Within r²SCAN+rVV10, a free-standing (101) film of 6 cation layers cut from anatase (I41/amd) TiO2 (2×1 cell, bare, doped with 1 Zr for Ti per 39 Å² cell, dopants in the second cation layer) (remark: not checked against measurements) is found to have an average ECN of Zr of 5.9, an average bond length d_avg at the Zr site of 2.054 angstrom, an average Bader charge of Zr of 2.66 e and a mean change in the vectors of bonds distant from the dopant sites of 0.01 angstrom.